DFT results

Calculations on cubic TiAu3NaTe4 (P-43m) with DD-PBE0 yield a theoretical smallest direct gap of 1.629 eV. With HSE, we obtain for tetragonal Sn3Sr4O10 (I4/mmm) ((100) plane strained biaxially by +1.6%) a theoretical smallest direct gap of 3.726 eV. With HSEsol, we obtain for Ga5Al3PSb7 (Pmm2) a theoretical smallest direct gap of 0.958 eV. With DD-RSH-CAM, we obtain for orthorhombic Au2Cs4AsP (Amm2) a theoretical smallest direct gap of 1.811 eV. Calculations on triclinic C8H14O4 (P1) ((010) in-plane biaxial strain of +1%, no out-of-plane cell relaxation) with HSE06+D3(BJ) yield a theoretical smallest direct gap of 6.913 eV and a hole mass (harmonic mean over directions) of 3.131 m_e. With BEEF-vdW, we obtain for trigonal ordered InTe0.5Se0.5 (P3m1) a theoretical smallest direct gap of 0.291 eV. With HSE06+D3(BJ), we obtain for C22H12N2O2S (P-1) (at 1.5 GPa) a theoretical smallest direct gap of 1.332 eV. With GW (G0W0@r2SCAN), we obtain for orthorhombic ZnAg2GeS2Se2 (Fmm2) (using the Ag2CdGeS2Se2 cell parameters) a theoretical smallest direct gap of 0.904 eV. Calculations on monoclinic C6H9N3S2 (P21) with LDA yield a theoretical smallest direct gap of 1.642 eV. When Bi2S3 (Pnma) is measured, the smallest direct gap is 1.7 eV (electrodeposited film). With PBEsol+D3, we obtain for bismuthinite (Bi2S3) (Pnma) a theoretical smallest direct gap of 1.277 eV. With LDA, we obtain for Sr2MoO5 (C2) (on the lattice of Ca2MoO5) a theoretical smallest direct gap of 3.035 eV. With r2SCAN+D3(BJ), we obtain for LuTaS4 (P2/m) a theoretical smallest direct gap of 0.443 eV. Calculations on orthorhombic CTe2 (Pnma) with HSE06+D3 yield a theoretical smallest direct gap of 1.839 eV. With HSE06+D3(BJ), we obtain for triclinic C5H7N11O6 (P-1) a theoretical smallest direct gap of 3.135 eV. Calculations on triclinic C8H6O4 (P-1) with PBEsol0 yield a theoretical smallest direct gap of 4.413 eV. Calculations on PbTa2O6 (P-31m) with rSCAN yield a theoretical smallest direct gap of 3.625 eV.